[DFT (LDA)] Ta2SnSe4 [Imm2]: N(E) within ~0.2 eV of EF = 0.389 states/eV per atom
[DFT (r2SCAN)] Ba2Ag2SnSe4S [Cm]: N(E) within ~0.2 eV of EF = 0.124 states/eV per atom
[DFT (r2SCAN)] Ta4Au [Fmmm]: N(E) within ~0.2 eV of EF = 0.907 states/eV per atom
[DFT (PBEsol)] Mn3Pt7 [C2/m], uniaxial strain ∥ [010]: -1%: N(E) within ~0.2 eV of EF = 0.859 states/eV per atom, spin polarization near the Fermi level = 36.13 %, largest atomic spin magnetic moment = 3.703 μB, energy difference ΔE with respect to the unstrained lattice = 0.726 meV/atom, σ (uniaxial, tension positive) = -1.626 GPa
[BEEF-vdW] Ta6PdPt [Pm-3]: N(E) within ~0.2 eV of EF = 1.077 states/eV per atom
[WC] W (tungsten) [Pm-3n]: N(E) within ~0.2 eV of EF = 0.309 states/eV per atom
[DFT (PBEsol)] ordered VMn2Ge0.5Si0.5 [P4/mmm]: N(E) within ~0.2 eV of EF = 0.857 states/eV per atom, G_Hill = 121.0 GPa, VRH Young's modulus = 313.1 GPa, C11 = 410.4 GPa, C12 = 157.5 GPa, C13 = 176.1 GPa
[DFT (PBEsol)] YPdGeSi [Cmcm], cell parameters taken from YNiGeSi: N(E) within ~0.2 eV of EF = 0.329 states/eV per atom
[DFT (PBEsol)] BaPtCdGa2 [I-4m2], -1.5% uniaxial strain along [110]: N(E) within ~0.2 eV of EF = 0.669 states/eV per atom, energy difference ΔE with respect to the unstrained lattice = 0.588 meV/atom, σ (uniaxial, tension positive) = -0.546 GPa
[hybrid DFT (HSE06)] PtCuAl2 [Cmme]: N(E) within ~0.2 eV of EF = 0.177 states/eV per atom
[r2SCAN+rVV10] W3Pb [Pm-3n]: N(E) within ~0.2 eV of EF = 0.552 states/eV per atom
[DFT (PBEsol)] SrLaGa8 [C2/m], ε_biax = +0.5% in the (001) plane: N(E) within ~0.2 eV of EF = 0.314 states/eV per atom, energy difference ΔE with respect to the unstrained lattice = 0.337 meV/atom, average in-plane stress (tensile positive) = 0.465 GPa
[AM05] Ta2Cr3Fe [R-3m]: N(E) within ~0.2 eV of EF = 1.309 states/eV per atom, spin polarization near the Fermi level = 21.86 %, largest atomic spin magnetic moment = 1.261 μB
[TPSS] SrCrFeP2 [I-4m2]: N(E) within ~0.2 eV of EF = 0.535 states/eV per atom, spin polarization near the Fermi level = -18.57 %, largest atomic spin magnetic moment = 1.838 μB
[DFT (r2SCAN)] CaPdAuGa2 [I-4m2], under 2.5 GPa pressure: N(E) within ~0.2 eV of EF = 0.429 states/eV per atom
[TM] BaCu2Bi4 [Cmmm]: N(E) within ~0.2 eV of EF = 0.489 states/eV per atom
[DFT (PBEsol)] NaSn2Te3 [Immm]: N(E) within ~0.2 eV of EF = 0.426 states/eV per atom
[DFT (PBEsol)] CrIr3 [Pm-3m], +1.5% [110]/[001] shear strain: N(E) within ~0.2 eV of EF = 0.708 states/eV per atom, average Fermi velocity = 5.781 10⁵ m/s, spin polarization near the Fermi level = 39.21 %, largest atomic spin magnetic moment = 1.502 μB, energy difference ΔE with respect to the unstrained lattice = 2.772 meV/atom, τ = 4.433 GPa
[DFT (r2SCAN)] BaIr2Tl5 [Immm], at 3 GPa: N(E) within ~0.2 eV of EF = 0.435 states/eV per atom
[DFT (r2SCAN)] Hf4Nb4Mo [I4/mmm]: N(E) within ~0.2 eV of EF = 1.395 states/eV per atom
[optPBE-vdW] Pt2NiAuAl6 [P3m1]: N(E) within ~0.2 eV of EF = 0.198 states/eV per atom
[PBEsol+SOC] Mg2Fe3Al [R-3m]: N(E) within ~0.2 eV of EF = 0.977 states/eV per atom, largest atomic spin magnetic moment = 1.980 μB, largest magnitude of the atomic orbital moment μL = 0.048 μB
[TM] PtMg7 [Fm-3m]: N(E) within ~0.2 eV of EF = 0.374 states/eV per atom
[mBEEF] beta-CeZnPO: N(E) within ~0.2 eV of EF = 0.295 states/eV per atom, spin polarization near the Fermi level = 100 %, largest atomic spin magnetic moment = 0.907 μB